hybrid DFT (HSE06) gives the (100) surface plane of orthorhombic VP₂O₇ in Fdd2 (top layer O, then P, from the bulk band edges) an electron affinity of 5.0 eV.
r2SCAN with HSE06 band edges gives Mg on In's site in CaIn2O4 in Fd-3m (remark: further charges may be stable) a unpaired electrons (charge 0) of 1 and a unpaired electrons (charge -1) of 0.00.
DFT (r2SCAN) predicts that the (001) surface plane of orthorhombic YbAu in Pnma (top layer YbAu, then YbAu) has a surface energy of 0.9 J/m².
r2SCAN with HSE06 band edges gives F vacancy in BaMgF4 in Cmc21 (site 4a at 0 0.48 0.35) a zero phonon line (hole capture at charge 0) of 7.64 eV, a relaxation energy (hole capture at charge 0) of 2.02 eV, a mean phonon energy (hole capture at charge 0) of 34 meV, a lower bound on the Huang Rhys factor (hole capture at charge 0) of 59.4, a classical barrier to nonradiative capture (hole capture at charge 0) of 3.93 eV and an emission peak if radiative (hole capture at charge 0) of 5.63 eV.
r2SCAN with HSE06 band edges gives Li on Ca's site in Ca3BN3 in P4/mmm (site 2h at 0.5 0.5 0.28) (remark: further charges may be stable) a transition level above valence band (0/-1) of 0.28 eV and a transition level below conduction band (0/-1) of 1.04 eV.
hybrid DFT (HSE06) predicts that the (100) surface of Sr2Ni(PO4)2 in P21/c (ending in half a plane of Sr2O2 over PO, from the bulk band edges) has an ionization potential of 5.9 eV.
r2SCAN+rVV10 gives the (101̄1) surface plane of rhombohedral KErTe₂ in R3̄m (top layer half a layer of K, then Te, from the bulk band edges) (remark: 4f levels left out) an ionization potential of 4.4 eV.
r2SCAN+rVV10 gives the (130) surface of CsLa2CuSe4 in Cmcm (ending in half a plane of Cu over Cs) a surface energy of 0.5 J/m².
r2SCAN+U gives tetragonal Bi₂FeO₆ in P4₂/mnm a states at Fermi level with spin-orbit coupling of 0.20 per eV per atom.
DFT (r2SCAN) predicts that the (210) surface plane of orthorhombic YbNi in Pnma (top layer Ni, then Yb) has a work function of 3.3 eV.
r2SCAN+U predicts that the (101̄4) surface plane of rhombohedral CoZrF₆ (top layer half a layer of F, then half a layer of F and CoZrF₂, from the bulk band edges) has an ionization potential of 8.4 eV.
DFT (r2SCAN) gives the (112̄0) surface plane of hexagonal PuRu₃B₂ in P6/mmm (top layer half a layer of Ru, then PuRuB₂) a moment within spheres of topmost atoms (Ru) of 0.34 μB and a moment within spheres of topmost atoms (Pu) of 4.63 μB.
r2SCAN with HSE06 band edges predicts that interstitial H in InAlN2 in I-42d (in the growth that favours it most) has a formation energy with Fermi level in mid gap of 0.76 eV.
hybrid DFT (HSE06) gives the (021) surface plane of alpha-As₂Se₃ (top layer 2 Se, then As, from the bulk band edges) an electron affinity of 4.2 eV.
hybrid DFT (HSE06) predicts that the (011̄8) surface plane of rhombohedral GaAlP₂ in R3m (top layer GaAlP₂, then GaAlP₂, from the bulk band edges) has an ionization potential of 5.9 eV.
r2SCAN with HSE06 band edges predicts that Y replacing Ca (Y_Ca) in rhombohedral CaCN₂ in R3̄m (in the growth environment that most promotes this defect) (remark: further charges may be stable) has a formation energy with Fermi level at valence band top (charge +1) of -2.08 eV and a formation energy with Fermi level at valence band top (charge -1) of 5.91 eV.